Simulation summary

KTlPb2Cl6 (R3), +3% biaxial strain in the (10-10) plane, other dimensions held by DFT-PBEsol => energy relative to the unstrained cell 7.935 meV/atom, mean in-plane stress, positive in tension 1.189 GPa
Sc4SbS4 (I4/m), on the lattice of Sc4AsS4 by DFT (r2SCAN) => mean distance to the nearest neighbour 2.581 Å, mean distance from the Sb site to its 4 nearest neighbours 2.739 Å
CrAl3Ga (R-3m) by hybrid DFT (HSE06) => shear modulus (Hill average) 74.52 GPa, Young's modulus (Hill average) 179.1 GPa, highest zone-centre vibration of the computed cell 430.0 cm⁻¹, Poisson's ratio (Hill average) 0.202, longitudinal speed of sound in a polycrystal 7.251 km/s, transverse speed of sound in a polycrystal 4.432 km/s
Nd2Ir3Pt (R-3m) by MACE-MPA-0 (machine-learned potential) => transverse speed of sound in a polycrystal 1.892 km/s, elastic Debye temperature 236.4 K
MgZn2C3N6 (C2/m) by PET-MAD-S 1.6 (machine-learned potential) => transverse speed of sound in a polycrystal 3.334 km/s, elastic Debye temperature 506.6 K
Sr4As2HBr (R-3m) by MS1 => hole mass (harmonic mean over directions) 0.911 m_e
Na2TaBiO6 (Fm-3m) by DFT (r2SCAN) => volume 13 Å³/atom
ordered Sn0.5Si0.5PbO4 (Cmmm) by DFT (r2SCAN) => density 8.069 g/cm³, mean distance to the nearest neighbour 1.920 Å, lattice constant a 6.677 Å, lattice constant b 6.722 Å, lattice constant c 6.321 Å, mean distance from the Pb site to its 6 nearest neighbours 2.150 Å